r2SCAN meta-GGA gives an O atom (bonded to 2 Ga and 1 Zn; 2.30 Å from the defect) at an O vacancy holding one H (charge +1; as H on metal; the missing O was bonded to 2 Ga and 1 Zn; nearest metals Ga at 1.7 Å, Zn at 1.8 Å, Ga at 2.1 Å, Zn at 3.6 Å and In at 3.6 Å) in amorphous InGaZnO4 (cooled at 3 K/ps) (remark: such values missed their lab check; a learned potential made the glass; includes a lasting rearrangement of the glass; the sign means little, as η is near 1) a nuclear quadrupole coupling constant C_Q of ¹⁷O of 6.14 MHz and a η$_Q$ of 0.91.